amorphous InGaZnO_x (In/Ga/Zn molar ratio 2/1/2), O atom (bonded to 1 In and 2 Zn; 2.83 Å from the defect) at an O vacancy holding one H (charge -1; as H on metal; the missing O was bonded to 2 In and 1 Ga; nearest metals Ga at 1.6 Å, In at 1.6 Å, In at 2.8 Å, Ga at 3.2 Å and Zn at 3.5 Å) by LAK on r²SCAN geometries (remark: such values missed their lab check; a learned potential made the glass; it may ionize in a larger cell; metals trap two of the electrons, and in HSE06 such forms are almost never as stable as charge +1) -> oxygen-17 quadrupolar coupling C_Q -2.98 MHz
otherwise H-covered Si(110), band of the Si-H stretch of SiH bonded to three Si (the higher in wavenumber of 2 such; one mode per cell) at the reacting site after the step SiH3CH3(g) → SiH3* + CH3* (at two bonded surface atoms (bare Si and bare Si)), 1.3 nm² cell by DFT-PBEsol (remark: not checked against measurements; the product may have lower forms; rough, from few k-points) -> in-plane IR intensity per cell (x + y) 64 km/mol
2H-WSe2 [P6_3/mmc, no. 194], Re atom occupying a W lattice site neighboring H in an interstitial position (Re_W–H_i), 2H polytype, at the measured lattice, charge 0, atom: Re with 6 Se at 2.44 to 2.58 Å and 2 W at 2.97 to 2.99 Å, part of the defect by r²SCAN ΔSCF (remark: such values missed their lab check, which had only other elements; the frozen core may make Re's shifts too large) -> Re 4f binding energy minus that of rhenium substituting for tungsten in charge state +1 -1.25 eV, initial-state Re 4f binding-energy shift with respect to the Re_W defect with charge +1 -1.32 eV, final-state contribution to the Re 4f core-level shift relative to Re on the W site in charge state +1 0.07 eV
R3m InGaZnO4 with Ta substituted for 4% of the Ga atoms (4.9×10²⁰ cm⁻³), Ga and Zn on separate crystal planes, periodically arranged neutral dopants, cell fixed to the undoped r2SCAN one, spin-orbit interaction omitted by DFT-r2SCAN (remark: not checked against measurements) -> dopant-induced energy shift of the lowest-lying state split from the valence-band edge -0.421 eV, spectral weight in the lowest-energy level arising from valence band edge splitting 8 %, valence band edge shift due to doping (second split component from the bottom) -0.003 eV, weight of the second-lowest split VBM level in the spectral function 89 %
interstitial hydrogen near the interface of amorphous SiO2 on (010) β-Ga2O3, 1.6 Å from interface 2 in a-SiO2, bonded to 1 O for q = +1 and to 1 Ga for q = -1 by TASK (remark: one site in one model; a metastable level in HSE06; includes a wider rearrangement of the stack; the H stays a proton, with its electrons on the stack's own atoms; its depth differs with its charge; the same calculation in HSE06 missed its lab check) -> (0/-1) charge transition level above the VBM of β-Ga2O3 1.79 eV
O penetration into IrAl(110) (Al/Ir termination), weakest-bound of 5 O adatoms per supercell (9.8 atoms/nm²), from its preferred subsurface site in the top 2.15 Å to its preferred site 2.15 to 4.3 Å below the surface, others still adsorbed by BEEF-vdW on rescaled rev-vdW-DF2 geometries (remark: not checked against measurements; the saddle leads to a state with a displaced host atom; not the effective barrier, as the route passes a lower minimum that would trap the atom) -> E_TS − E_IS without zero-point energy 2.48 eV
silanol-terminated alpha-cristobalite SiO2 (101) surface, 4.9 OH nm⁻², all single silanols, etch step (*CH2)2(*O)SiF + HF(g) + NH3(g) → (*CH2)(*O)SiF2 + *CH3 + NH3(g) (HF breaking the Si-C back bond, with NH3 as the proton's relay; CH2 in place of two of the site's O neighbours), surface area of 1.63 nm² per cell by RPBE//r²SCAN+rVV10 (remark: not checked against measurements; a proton is already shared or passed in the adsorbed state) -> co-adsorption energy of both molecules before reaction (negative if bound) -0.89 eV
substrate-free Hf0.5Zr0.5O2 film 6 cation layers thick, cut parallel to the (-111) plane of the monoclinic P21/c crystal, Hf and Zr in alternate planes, 2×1 cell, bare, doped with 2 Y for Hf and 1 O vacancy per 88 Å² cell, dopants in the second cation layer by r²SCAN+rVV10 (remark: this method missed its lab check; includes a move of the O vacancy to the surface) -> yttrium segregation energy with respect to the slab center (negative values favor segregation) -0.344 eV per Y